Calculated properties

Zn(C₂H₅)(acac) on Mo(110), acac: acetylacetonate
functional: rev-vdW-DF2
remark: some starts fell apart, so it may be short-lived
longest Zn-O bond length within the adsorbate: 2.27 Å
longest C-O bond length within the adsorbate: 1.39 Å
C-H bond length within the adsorbate: 1.16 Å